First-principles data

Calculations on rubidium potassium indium bromide (Rb2K3InBr6) (C2/m) with r²SCAN+rVV10 yield a zz component of the Rb electric-field-gradient tensor in its principal axis system of -0.70 ×10²¹ V/m², a Rb quadrupolar asymmetry parameter η_Q of 0.44, an absolute value of eQV_zz/h at the rubidium nucleus of 2.26 MHz, a highest nuclear quadrupole resonance frequency of rubidium of 1.17 MHz, a zz component of the In electric-field-gradient tensor in its principal axis system of -0.57 ×10²¹ V/m² and an In quadrupolar asymmetry parameter η_Q of 0.17.